Computed values

DFT-r2SCAN run on Ra2NiCoS4 (space group P4mm) finished: net moment = 0.00 μB per atom
r2SCAN+U run on Na4CuTeO6 (space group C2/c) finished: net moment = 0.08 μB per atom
DFT-r2SCAN run on VFeRu2 (space group P4/mmm) finished: net moment = 0.00 μB per atom
DFT-r2SCAN run on Na2MgRh2O6 (space group C2/m, #12) finished: net moment = 0.00 μB per atom
DFT-r2SCAN run on HfNbFe2 (space group P4/mmm, #123) finished: net moment = 0.00 μB per atom
DFT-r2SCAN run on Cr2Ni5Ir (space group Pbam, #55) finished: net moment = 0.43 μB per atom
DFT-r2SCAN run on CsNa2CrH6 (space group Pnnm, #58) finished: net moment = 0.00 μB per atom
DFT-r2SCAN run on WPt9In2 (space group P4/mmm, #123) finished: net moment = 0.00 μB per atom
DFT-r2SCAN run on Cu5(SeO3)4Cl2 (space group P21/c) finished: net moment = 0.00 μB per atom
r2SCAN+U run on NaLiMnO3 (space group C2/m, #12) finished: net moment = 0.00 μB per atom
DFT-r2SCAN run on NbCr3Ga2C2 (space group P3m1, #156) finished: net moment = 0.19 μB per atom
r2SCAN+U run on SrMn(PO4)2 (space group P-3, #147) finished: net moment = 0.25 μB per atom
DFT-r2SCAN run on Co12Zn2P7 (space group P-6, #174) finished: net moment = 0.11 μB per atom
r2SCAN+U run on Sc2AlMoO6 (space group R3, #146) finished: net moment = 0.00 μB per atom
DFT-r2SCAN run on Li4CeNp3S8 (space group R-3m, #166) finished: net moment = 0.69 μB per atom
DFT-r2SCAN run on NaPtUSe3 (space group Cmcm, #63) finished: net moment = 0.00 μB per atom
DFT-r2SCAN run on Rb4CuHg3F12 (space group I4/mmm, #139) finished: net moment = 0.00 μB per atom
r2SCAN+U+rVV10 run on NpTiI6 (space group P-31m, #162) finished: net moment = 0.38 μB per atom
DFT-r2SCAN run on Y7Pd3 (space group P6_3mc, #186) finished: net moment = 0.26 μB per atom
DFT-r2SCAN run on BaSc(BO3)2 (space group R-3, #148) finished: net moment = 0.10 μB per atom
DFT-r2SCAN run on Cs4Ag3CaF12 (space group Im-3m, #229) finished: net moment = 0.00 μB per atom
r2SCAN+U run on Ba2CoB6O12 (space group R-3, #148) finished: net moment = 0.14 μB per atom
r2SCAN+rVV10 run on UTeCl9 (space group P-1, #2) finished: net moment = 0.00 μB per atom
DFT-r2SCAN run on Sr2Cr3As2O2 (space group I4/mmm, #139) finished: net moment = 0.00 μB per atom